{"formula": "BaCo2N2", "case": "slab model of the (101) surface, about 8 Å thick (on the ordered crystal's own axes), with Cu for the outermost Co", "xc": "WC", "calculated E_gap [eV]": 0.00}
{"formula": "Sr2NiAgAl4", "sg": "Pm, monoclinic", "xc": "r2SCAN", "mean atomic volume [Å³/atom]": 22.3}
{"formula": "ScInAl2N4", "sg": "P3m1, trigonal", "case": "neutral Al vacancy (site 1 of 4), 48-atom cell", "xc": "MN15", "remark": "doubtful: the cell, or its vacuum, may be too small for this result", "calculated largest energy gap near the Fermi level [eV]": 2.035, "calculated electronic gap between occupied and empty levels [eV]": 2.035}
{"formula": "Y4Zn3In", "sg": "R-3m, rhombohedral", "case": "neutral Zn vacancy (8-fold site), 32-atom cell, from the pure elements", "xc": "PBEsol", "E_form [eV]": 1.46}
{"formula": "Au6CuIn2", "sg": "P42/mnm, tetragonal", "xc": "r2SCAN", "enthalpy of formation [eV/atom]": -0.12}
{"formula": "Ti6Ni7", "sg": "R-3m, rhombohedral", "xc": "PBEsol", "electronic DOS in a window of about ±0.4 eV centered on the Fermi energy [states/eV per atom]": 1.121, "Voigt–Reuss–Hill shear modulus [GPa]": 85.75, "Young's modulus E in the Hill approximation [GPa]": 222.2, "elastic stiffness c11 [GPa]": 324.9, "elastic stiffness c12 [GPa]": 125.1, "elastic stiffness c13 [GPa]": 105.7}
{"formula": "Rb4CuSi2O7", "sg": "P-1", "case": "neutral O vacancy (site 4 of 4), 28-atom cell", "xc": "r2SCAN+D4", "total spin moment m_s of the cell [μ_B]": 2, "maximum site-projected spin moment [μ_B]": 0.619}
{"formula": "InBr3", "sg": "C2/m, monoclinic", "case": "freestanding sheet, 2 layers", "xc": "PBEsol+D3", "cleaving energy [J m⁻²]": 0.25}
{"formula": "PtAg2", "sg": "P2/m, monoclinic", "xc": "HSE06", "electronic DOS in a window of about ±0.4 eV centered on the Fermi energy [states/eV per atom]": 0.293}
{"formula": "HfZrCu3", "sg": "Cmcm, orthorhombic", "case": "(0 0 1) slab, 8.4 Å film", "xc": "optB88-vdW", "electron work function [eV]": 4.26}
{"formula": "V6Cu3Ag", "sg": "Amm2, orthorhombic", "xc": "r2SCAN", "mean atomic volume [Å³/atom]": 13.2}
{"formula": "SrTcO3", "sg": "C2/m, monoclinic", "case": "(1 0 0) slab, 6.1 Å film", "xc": "HISS", "ionisation energy [eV]": 4.36}